Within r2SCAN+DMFT at 600 K, Cu3MgGe4O12 in Pmma, #51 (double counting: following, bands: r2scan, kelvin: 600) is found to have a magnetic ions' share of the states at the poorer edge of the gap by DMFT, taken as 0 if there is no gap or a wide band sets it of 43 %. Within r²SCAN, the (331) surface of MnCoAs in F-43m, #216 is found to have a surface energy of 1.60 J/m².